Calculated properties

rhombohedral BaTiO3 (space group R3m), +0.8% biaxial strain in the (0001) plane; PBEsol+U (remark: doubtful); E_strained − E_unstrained 1.573 meV per atom; mean biaxial stress (tension positive) 2.932 GPa
hexagonal boron nitride, ε_[1-100] = +1.2%, uniaxial; rev-vdW-DF2; E_strained − E_unstrained 3.255 meV per atom; uniaxial stress σ (positive in tension) 9.835 GPa
magnesium metagermanate ilmenite, (10-10) biaxial strain, ε = +3%; MACE-MPA-0+D3(BJ) (machine-learned potential); E_strained − E_unstrained 17.29 meV per atom; mean biaxial stress (tension positive) 8.895 GPa
magnesium carbodiimide (space group R-3m), ε_biax = +1% in the (11-20) plane, all other strains zero; mBEEF; E_strained − E_unstrained 1.440 meV per atom; mean biaxial stress (tension positive) 3.223 GPa
SiSn (space group Imm2), ε_[001] = -3%, uniaxial; SCAN+rVV10; E_strained − E_unstrained 5.993 meV per atom; uniaxial stress σ (positive in tension) -2.369 GPa
CaClO₂Sb (space group P2₁/m), (001) biaxial strain, ε = +1%; DFT (PBEsol); E_strained − E_unstrained 1.023 meV per atom; mean biaxial stress (tension positive) 0.870 GPa
CdCl₃Fr (space group Pm-3m), applied [110]–[001] shear of +1.5%; PBEsol+D3(BJ)+SOC; E_strained − E_unstrained 0.301 meV per atom; tangential stress 0.233 GPa
GeSi3 (space group Cc), +3% uniaxial strain along [100], other dimensions held; PET-OMat-S (machine-learned potential); E_strained − E_unstrained 7.755 meV per atom; uniaxial stress σ (positive in tension) 4.066 GPa